At the r²SCAN level, Pd substituting for Pt (next to 8 Fe and 4 Pt) in Fe5Pt3 (space group Cmmm) (1 in 12) shows a substitution energy of 0.35 eV.

According to PBEsol, Al₈Mo₂W (space group C2/m) (remark: without LO-TO splitting) has an ω_max(Γ) of 415 1/cm.

According to PET-MAD-S 1.6 (machine-learned potential), neutral Te_{Se} (site 2 of 2) in Hf₃Se₂Te₄ (space group P3m1) (relative to the pure elements, supercell of 36 atoms) (remark: doubtful: it includes the strain energy of another functional's geometry) has a formation energy E_f of 0.85 eV.

At the r2SCAN+rVV10 level, Mn_{Ni} (next to 4 Fe and 8 Ni) in Ni₇Pt₂Fe₃ (space group P4/mmm) (1 out of 28) shows a N(E) within ~0.4 eV of E_F of 0.593 states/eV per atom, a DOS spin polarization near E_F of -57.47 %, a M_tot per cell of 66.46 μB and a maximum atom-resolved spin moment of 3.624 μB.